DFT results

When a surface Co atom (bonded to 9 Co, and to Cl of the adsorbate; 0.1 Å above the adsorbate-free surface's top heavy atom; one of 7 alike) beside reacted Si2Cl6 (split into Cl3Si2 (on Co) and 3 × Cl (on Co)) on bare Co(0001) (coverage 1.19 per nm²) is calculated with r²SCAN ΔSCF on r²SCAN+rVV10 geometries (remark: its lab check passed, but had no case like this; its calibration, in a metal, may not carry over; other products may be lower; about the mean of a spin-split line), the Fermi-referenced Co 2p3/2 XPS binding energy calibrated to a single measured peak is 778.21 eV. When a surface Co atom (bonded to 7 Si, and to Ti of the adsorbate; 0.6 Å below the adsorbate-free surface's top heavy atom) beside intact adsorbed Ti(NMe2)4 on clean Si-Co-Si trilayer-terminated CoSi2(111) (adsorbate coverage of 0.91 per nm²) is calculated with r²SCAN ΔSCF on r²SCAN+rVV10 geometries (remark: its lab check passed, but had no case like this; its calibration, in a metal, may not carry over), the Fermi-referenced Co 2p3/2 XPS binding energy calibrated to a single measured peak is 778.35 eV.